HfSe₃/PtTe₂ bilayer
functional: r2SCAN+rVV10 with HSE06 band edges
remark: unreliable, as it has next to no gap; this method failed a lab check: barrier for holes
valence band offset (bottom layer relative to the top layer): 0.918 eV